{"compound": "Zn3Al2S5Se", "space_group": "R3, rhombohedral", "system": "-1.5% biaxial strain in the (0001) plane", "method": "r²SCAN", "strain along the (0001) plane normal [%]": 0.742}
{"compound": "Rb2RuO2Cl4", "space_group": "I4/mmm, tetragonal", "method": "DFT-LDA", "ΔEf [eV per atom]": -1.48}
{"compound": "CaY2Pt2Au", "space_group": "I4mm, tetragonal", "method": "DFT-LDA", "density of states within about 0.4 eV of the Fermi energy [states/eV per atom]": 0.537, "excess enthalpy over a mechanical mixture of P4/mmm CaY2Au3 and P4/mmm CaY2Pt3 [meV per atom]": 4.991}
{"compound": "LiGaSTe", "space_group": "I212121, orthorhombic", "method": "PET-OMAD-S (machine-learned potential)", "cell volume per atom [Å³/atom]": 23.9}
{"compound": "CuRh2Zn", "space_group": "I-4m2", "method": "LAK", "remark": "doubtful: it includes the strain energy of another functional's geometry", "ΔEf [eV per atom]": -0.14}
{"compound": "AuInAg2", "space_group": "P4/mmm, tetragonal", "method": "GGA-PBEsol", "density of states within about 0.2 eV of the Fermi energy [states/eV per atom]": 0.265, "Hill shear modulus [GPa]": 16.00, "E_VRH [GPa]": 45.64, "single-crystal elastic constant C11 [GPa]": 117.0, "single-crystal elastic constant C12 [GPa]": 88.58, "single-crystal elastic constant C13 [GPa]": 102.9}
{"compound": "Ag2HfCl6", "space_group": "P-31m", "method": "vdW-DF2", "Hill shear modulus [GPa]": 4.97, "E_VRH [GPa]": 13.65, "single-crystal elastic constant C11 [GPa]": 35.87, "single-crystal elastic constant C12 [GPa]": 21.54, "single-crystal elastic constant C13 [GPa]": 7.46, "single-crystal elastic constant C33 [GPa]": 24.45}
{"compound": "NaLiSrSiO4", "space_group": "I-4", "system": "-3% biaxial strain in the (001) plane, other dimensions held", "method": "r²SCAN", "lowest zone-centre optic mode frequency (negative when imaginary) [cm^-1]": 175.4, "mean clamped-ion dielectric constant": 2.839, "direction-averaged n(0)": 1.685, "Δn (ne − no)": 0.022}
{"compound": "CClF3", "space_group": "Cmc21", "system": "at 2 GPa", "method": "HSE06+D3", "longest center-to-vertex distance in the F coordination polyhedron [Å]": 1.333, "relative change in volume ΔV/V0 [%]": -15.90}
{"compound": "Mg3Mn2HgS6", "space_group": "P3m1", "method": "r²SCAN", "remark": "not the ground state", "harmonic mean of the directional hole effective masses [m_e]": 0.659, "largest atomic spin magnetic moment [Bohr magnetons]": 4.434}
{"compound": "Ir2CuPt", "space_group": "Fm-3m", "method": "r2SCAN+D3(BJ)", "density of states within about 0.2 eV of the Fermi energy [states/eV per atom]": 1.145, "average vF [10⁵ m/s]": 2.500}
{"compound": "rock-salt lead monoselenide", "space_group": "Fm-3m, cubic", "method": "DFT-LDA", "Hill shear modulus [GPa]": 32.39, "E_VRH [GPa]": 82.13, "single-crystal elastic constant C11 [GPa]": 153.0, "single-crystal elastic constant C12 [GPa]": 11.92, "single-crystal elastic constant C44 [GPa]": 18.07, "νH": 0.268, "experimental value": "shear modulus 25.9 GPa (clausthalite), Young's modulus 64.8 GPa, C11 123.7 GPa (rock salt, 298 K), C12 19.3 GPa (rock salt, 298 K), C44 16 GPa (cubic), Poisson's ratio 0.27 (polycrystal, PECS sintered)"}